| formula | symmetry | case | method | remark | result |
|---|---|---|---|---|---|
| antiperovskite La3AlC | - | Sb_Al, 1 of 8 replaced | BLYP | doubtful: it includes the strain energy of another functional's geometry | substitution energy -1.83 eV |
| HfZrTiSiO8 | I-4m2 | - | DFT-PBE | - | elastic constant C33 410.8 GPa; elastic constant C44 54.58 GPa; highest zone-centre vibration of the computed cell 923.7 cm⁻¹; energy of mixing from Hf2TiSiO8 and Zr2TiSiO8 in the I-4m2 structure 2.604 meV/atom; Poisson's ratio (Hill average) 0.336; longitudinal speed of sound in a polycrystal 7.316 km/s |